First-principles data

Within hybrid DFT (HSE06), tetragonal Mg2SbI (I-42d, tetragonal) is found to have a calculated Eg of 2.29 eV.
cubic FeGa (Pm-3m, cubic) (spin-unpolarized) was studied in DFT (r2SCAN), where its calculated Eg equals 0.00 eV.